Simulation summary

In dangling bond (backed by two As and one O) with added Cl near the interface of HfO2 on In-terminated InAs(001), distance into InAs from interface 1: 0.2 Å (upper cation-terminated (001) face of InAs, HfO2 overlayer) / HISS (remark: one site in one model; shallow levels aren't counted; a lower structure may be missing; the passivant also bonds to other atoms) / stable charge state for E_F from E_V to E_C in InAs: 0.00 e